ZnRuY [Imma, orthorhombic] / r2SCAN / mean Bader effective charge Q_B of Y 1.53 e / mean Bader effective charge Q_B of Ru -1.16 e / mean Bader effective charge Q_B of Zn -0.37 e
Pu3PbK4O12 [Im-3m, cubic] / HSE06 / calculated bandgap 2.00 eV
HoOF (holmium oxide fluoride) [R-3m, rhombohedral] / r2SCAN / m_e* 1.30 mₑ
Na2MnCr2O6 [C2/m] / r²SCAN+U / formation energy -2.20 eV/atom